Calculated properties

Task: estimate the optB88-vdW//rev-vdW-DF2 result for the reaction Ru(CH2CHCH2)2(cod)* + O* → Ru(CH2CHCH2)(CH2CHCH)(cod)* + OH* on Ru(0001) precovered with 7.5 O per nm² (1.59 nm² cell, cod: 1,5-cyclooctadiene) (remark: the same calculation in rev-vdW-DF2 missed its lab check on clean surfaces' barriers).
Answer: activation energy relative to the separately adsorbed reactants 1.38 eV

Task: estimate the optB88-vdW//rev-vdW-DF2 result for the surface reaction IrF6(ads) + Si(ads) → IrF5(ads) + SiF(ads) on Ir(100) (remark: the same calculation in rev-vdW-DF2 missed its lab check; the path may rise further; only an estimate, as no saddle converged).
Answer: activation energy relative to the separately adsorbed reactants 0.09 eV